First-principles data

1. α-cristobalite SiO2(101) with 4.9 single silanols per nm², band of the O-H stretch of hydrogen-bonded OH bonded to Si (one mode per cell) at the reacting site after the step O-HfI3* + H2S → O-HfI2(SH)* + HI (earlier: HfI4 binds at O-H and loses I as HI), 1.6 nm² cell: r²SCAN+rVV10 (remark: not checked against measurements; the product may have lower forms) infrared intensity (per cell, field normal to the surface) 210 km/mol
2. bare molybdenum (110) substrate, band of the bend of CH bonded to two C and two Mo (mixed with the C-C stretch of CH bonded to two C and two Mo; the highest in wavenumber of 5 such; one mode per cell) at the reacting site after the step C5H5* → C5H4* + H* (earlier: Cp is adsorbed alone), cell covering 1.1 square nanometres: DFT-PBEsol (remark: not checked against measurements; the product may have lower forms) infrared intensity (per cell, field normal to the surface) 0.7 km/mol
3. (0001) face of beta-Si3N4 carrying 6.0 OH sites and 6.0 NH sites per nm², band of the antisymmetric N-C stretch of CH3 bonded to N (3 modes per cell) at the reacting site after the step O-H* + Hf(NMe2)4 → O-Hf(NMe2)3* + HNMe2, cell covering 1.5 square nanometres: DFT-PBEsol (remark: not checked against measurements; the product may have lower forms) infrared intensity (per cell, field normal to the surface) 14 km/mol
4. hydroxyl-terminated α-Al2O3(0001) (15.3 μ-OH/nm²), band of the Al-O stretch of OH bonded to two Al (mixed with the bend of OH bonded to two Al; 2 modes per cell) at the reacting site before the step O-H* + O-Hf(OH)3* → (O)2Hf(OH)2* + H2O (earlier: HfCl4 binds at O-H and loses Cl as HCl, then H2O replaces the grafted group's Cl with OH, releasing HCl (three times)), cell covering 1.4 square nanometres: DFT-PBEsol (remark: not checked against measurements; less sure, as it couples to atoms that were held) infrared intensity (per cell, field normal to the surface) 1.2 km/mol
5. hydroxylated (-111)-oriented monoclinic HfO2 surface with 2.3 × 10¹⁴ terminal and 2.3 × 10¹⁴ bridging OH per cm², band of the Hf-O stretch of OH bonded to Hf (one mode per cell) at the reacting site before the step O-H* + Si(nPr)Cl3 → O-Si(nPr)Cl2* + HCl, cell covering 1.3 square nanometres: rev-vdW-DF2 (remark: not checked against measurements; less sure, as it couples to atoms that were held) infrared intensity (per cell, field normal to the surface) 25 km/mol
6. OH-terminated amorphous InGaZnO4 (6.9 OH nm⁻²), band of the Si-Cl stretch of Cl bonded to Si (mixed with the Si-Si stretch of Si bonded to three Cl and Si; the higher in wavenumber of 2 such; one mode per cell) at the reacting site after the step O-H* + O-Si(SiCl3)Cl2* → (O)2Si(SiCl3)Cl* + HCl (earlier: Si2Cl6 binds at O-H and loses Cl as HCl; SiCl3 = trichlorosilyl), cell covering 1.2 square nanometres: rev-vdW-DF2 (remark: not checked against measurements; one small patch, and a learned potential made the glass; the product may have lower forms) infrared intensity (per cell, field normal to the surface) 15 km/mol
7. Ru(0001), with a quarter layer of O in hcp hollows (2×2), band of the bend of CH bonded to two C and Ru (the 5th highest in wavenumber of 5 such; one mode per cell) at the reacting site after the step RuCp2 → C10H9Ru* + H* (RuCp2 dissociates at a C-H bond of a ring), 1.0 nm² cell: rev-vdW-DF2 (remark: not checked against measurements; the product may have lower forms) infrared intensity (per cell, field normal to the surface) 2.1 km/mol
8. bare iridium (111) substrate, band of the C-H stretch of CH3 bonded to N (the lower in wavenumber of 2 such; 2 modes per cell) at the reacting site after the step SiMe3* → SiMe2* + Me* (earlier: SiMe3(NMe2) dissociates at its bond to NMe2), cell covering 1.0 square nanometres: rev-vdW-DF2 (remark: not checked against measurements; the product may have lower forms) infrared intensity (per cell, field normal to the surface) 1.1 km/mol
9. (OH + H)/Ge(100)-(2×1) with one pair on every dimer and all pairs oriented alike along the row, band of the Hf-O stretch of O bonded to Ge and Hf (mixed with the motion of the slab's own bonds; Ge-O stretch of O bonded to Ge and Hf; 2 modes per cell) at the reacting site after the step O-H* + Hf(NEtMe)4 → O-Hf(NEtMe)3* + HNEtMe, cell covering 1.3 square nanometres: DFT-PBEsol (remark: not checked against measurements; the product may have lower forms) infrared intensity (per cell, field normal to the surface) 2.0 km/mol
10. Si(110) covered with hydrogen except at the reacting site, band of the antisymmetric C-H stretch of CH3 bonded to Si (2 modes per cell) at the reacting site after the step SiH3CH3(g) → SiH2CH3* + H* (at two bonded surface atoms (bare Ge and bare Ge)), cell covering 1.3 square nanometres: rev-vdW-DF2 (remark: not checked against measurements; the product may have lower forms) infrared intensity (per cell, field normal to the surface) 2.2 km/mol
11. saturated GaN(10-10) with one Ga–NH2 bond per topmost Ga and one N–H bond per topmost N, band of the rock of NH2 bonded to Ga and Hf (one mode per cell) at the reacting site after the step N-H* + HfCl4 → N-HfCl3* + HCl, cell covering 1.0 square nanometres: DFT-PBEsol (remark: not checked against measurements; the product may have lower forms; rough, from few k-points) infrared intensity (per cell, summed over both in-plane directions) 290 km/mol
12. NH-terminated TiN(111), with NH occupying all the next-layer N sites, band of the skeletal bend at Mo bonded to Cl, N and two O (one mode per cell) at the reacting site after the step N-H* + MoO2Cl2 → N-MoO2Cl* + HCl, cell covering 0.9 square nanometres: rev-vdW-DF2 (remark: not checked against measurements; an idealized termination; the product may have lower forms) infrared intensity (per cell, field normal to the surface) 1.1 km/mol
13. bare aluminum (111) substrate, band of the C-O stretch of CO bonded to Mo (the higher in wavenumber of 2 such; one mode per cell) at the reacting site after the step Mo(CO)6 → Mo(CO)5* + CO*, cell covering 1.1 square nanometres: DFT-PBEsol (remark: not checked against measurements; the product may have lower forms) infrared intensity (per cell, field normal to the surface) 790 km/mol
14. adsorbate-free Si0.75Ge0.25(001)-2×1, band of the wag of AsH2 bonded to Si (one mode per cell) at the reacting site after the step AsH3(g) → AsH2* + H* (at the two atoms of one dimer (bare Si and bare Si)), cell covering 2.4 square nanometres: DFT-PBEsol (remark: not checked against measurements; the product may have lower forms) infrared intensity (per cell, field normal to the surface) 3.8 km/mol
15. bare AlN(10-10), band of the antisymmetric Al-N stretch of N bonded to three Al and Hf (the 3rd highest in wavenumber of 3 such; one mode per cell) at the reacting site after the step Hf(NMe2)4 → Hf(NMe2)3* + NMe2*, 0.9 nm² cell: DFT-PBEsol (remark: not checked against measurements; the product may have lower forms; rough, from few k-points) infrared intensity (per cell, summed over both in-plane directions) 860 km/mol
16. otherwise clean Si0.25Ge0.75(001)-2×1, band of the bend of SiH bonded to two Ge and Si (4 modes per cell) at the reacting site before the step H* + H* → H2(g) (at the two atoms of one dimer (Si-H and Si-H)), cell covering 2.5 square nanometres: r²SCAN+rVV10 (remark: not checked against measurements) infrared intensity (per cell, field normal to the surface) 0.5 km/mol